crystal, symmetry, case, functional, work function [eV]
Nb8Ir, "Fmmm, #69", "(001) surface plane, 13.7 Å thick layer", r2SCAN meta-GGA, 4.58
Mg3Y3Rh2Zn, "P-62m, #189", "(10-10) surface plane, 6.4 Å thick layer", SOGGA, 3.17
MnP-type WP, "Pnma, #62", "(010) surface plane, 4.8 Å thick layer", rMS-RPBEl, 4.50
TiNbGe2Si2, "C2, #5", "(100) surface plane, 6.4 Å thick layer", DFT (PBEsol), 4.30